{"compound": "Zn-Al compound Zn₂Al", "space_group": "Fm3̄m", "method": "HSE06", "calculated band gap [eV]": 0.00}
{"compound": "BeCd2O3", "space_group": "Imm2", "method": "DD-RSH-CAM", "calculated band gap [eV]": 2.85}